CdZnS2(010) (Pmc21), 13.8-Å-thick slab by HISS => electron affinity 3.58 eV
Li2BaGeO4(100) (I-42m), 10.8-Å-thick slab by HISS+SOC => electron affinity 2.18 eV
CdSiN2 (Pna21), (010) surface, 16.7 Å film by PBEsol => electron affinity 4.19 eV
Ga2SiS(110) (I-42d), 5.9-Å-thick slab by PBEsol => electron affinity 4.93 eV
PtO2 (Pa-3), (001) surface, 7.4 Å film by HSE06 => electron affinity 6.50 eV
KCNS(010) (Pbcm), 6.6-Å-thick slab by HSE06@PBE => electron affinity 1.37 eV
Rb2AsOF5 (I4mm), (100) surface, 8.9 Å film by PBEsol => electron affinity 2.97 eV
MgSnSi2O6 (R3), atomically thin sheet, thickness of 3 layers by r2SCAN+rVV10 (remark: doubtful) => electron affinity 0.75 eV
KSrSb (P63/mmc), (11-20) surface, 11.5 Å film by HSE06 => electron affinity 2.37 eV
MgBeZnTe3(11-20) (P3m1), 4.2-Å-thick slab by HISS+SOC => electron affinity 3.16 eV
Li3Ba2NbN4 (C2/c), (001) surface, 9.6 Å film by optB88-vdW => electron affinity 1.75 eV
HgB2C8N8 (P-3m1), atomically thin sheet, number of layers: 1 by HSE12+SOC => electron affinity 4.05 eV